{"compound": "inward diffusion of F at the stepped Ir(211) surface", "system": "the most weakly bound atom of an adsorbed layer of 5.5 F atoms/nm² (4 per cell), with the others left on the surface, from its most stable site on the surface to that up to 2.15 Å deep", "method": "RPBE on rescaled rev-vdW-DF2 geometries", "remark": "not checked against measurements; the saddle leads to a state with a displaced host atom", "effective barrier for the overall process, ZPE not included [eV]": 5.01}